Calculated properties

crystal	symmetry	functional	result
YScPdZn	P4mm	r²SCAN	nearest-neighbour bond length d(Sc–Pd) 2.83 Å; nearest-neighbour bond length d(Sc–Zn) 2.87 Å; nearest-neighbour bond length d(Y–Pd) 3.07 Å
Y2Ga3Al2	Cmcm	r²SCAN	average QTAIM atomic volume of Y 16.9 Å3; average QTAIM atomic volume of Ga 26.0 Å3; average QTAIM atomic volume of Al 14.2 Å3
Cs4Ca3PuCl12	Im-3m	r²SCAN+U	Cs 5p orbital occupancy per atom 6.0; occupied Cs 5p band centre relative to the VBM -10.86 eV; Pu 6d orbital occupancy per atom 1.0; occupied Pu 6d band centre relative to the VBM -6.29 eV; Pu 5f orbital occupancy per atom 6.0; occupied Pu 5f band centre relative to the VBM -0.34 eV
Ca8Ga2Si	C2/m	r²SCAN	bulk modulus 28 GPa
CaScAsO	Pmma	r²SCAN	oxygen electric field gradient (Vzz) -0.079 ×10²¹ V/m²; electric field gradient asymmetry η at the oxygen nucleus 0.14; magnitude of e²qQ/h at the O site 0.049 MHz; O NQR frequency ν_NQR (highest line) 0.015 MHz
Ba2Pd2In	Fdd2	r²SCAN	real part of the dielectric constant at a wavelength of 633 nm -4.8; imaginary dielectric function ε2(633 nm) 12
Zr4TiCu	P4/mmm	r²SCAN	Zr 4d orbital occupancy per atom 3.2; barycentre of the filled part of the Zr 4d band referenced to the Fermi energy -1.46 eV; Ti 3d orbital occupancy per atom 2.8; barycentre of the filled part of the Ti 3d band referenced to the Fermi energy -1.12 eV; Cu 3d orbital occupancy per atom 9.7; barycentre of the filled part of the Cu 3d band referenced to the Fermi energy -3.44 eV
Zn2FeV3O11	P-1	r²SCAN+U	bulk modulus 133 GPa